Computed values

At the rev-vdW-DF2 level, Ru(EtCp)2 adsorbed on Al-terminated RuAl(100) precovered with 1.9 (EtCp) per nm² (1.61 nm² surface supercell) (remark: this method missed its lab check on clean surfaces; the layer has a lower arrangement that the search missed) shows an adsorption energy, with more negative values meaning stronger binding of -0.89 eV and a shift in adsorption energy vs. the clean surface (positive if weaker) of -0.15 eV.